Calculated properties

| Compound | System | Functional | Result |
|---|---|---|---|
| transition state for gas-phase ligand exchange between Sn(CH$_{3}$)Cl$_{3}$ and Al(CH$_{3}$)$_{3}$ to give Sn(CH$_{3}$)$_{2}$Cl$_{2}$ and Al(CH$_{3}$)$_{2}$Cl | S = 0 pathway | ωB97X-D3(BJ) | length of the breaking Sn–Cl bond 2.55 angstrom; Sn–Cl Mayer BO (bond being broken) 0.53; length of the breaking Al–C bond 2.16 angstrom; Al–C Mayer BO (bond being broken) 0.52; length of the developing tin–carbon bond 2.36 angstrom; MBO of the forming Sn–C bond 0.63 |
| the product complex of the gas-phase ligand exchange SnHCl + AlH3 → SnH2 + AlH2Cl | singlet | ωB97X-D3(BJ) | scissile Sn–Cl bond distance 4.21 angstrom; Sn-Cl Mayer bond order (bond broken by the reaction) 0.00; scissile Al–H bond distance 1.73 angstrom; Al-H Mayer bond order (bond broken by the reaction) 0.51; Sn–H distance (bond formed in the reaction) 1.95 angstrom; MBO of the Sn–H bond that forms in the reaction 0.44 |